Within r2SCAN + T-matrix and Boltzmann transport, a C_Si center in beta-silicon nitride (defect conc. 1E20/cm³, charge 0) (remark: this method missed its lab check; this method makes the pure crystal's conductivity far too high) is found to have a mean phonon-defect scattering rate from the mass change alone (2 THz) of 0.040 ns⁻¹, a mean phonon-defect scattering rate from the mass change alone (3 THz) of 0.26 ns⁻¹, a mean phonon-defect scattering rate from the mass change alone (4 THz) of 0.63 ns⁻¹, a mean phonon-defect scattering rate from the mass change alone (6 THz) of 3.4 ns⁻¹, a mean phonon-defect scattering rate from the mass change alone (8 THz) of 11 ns⁻¹ and a mean phonon-defect scattering rate from the mass change alone (12 THz) of 20 ns⁻¹.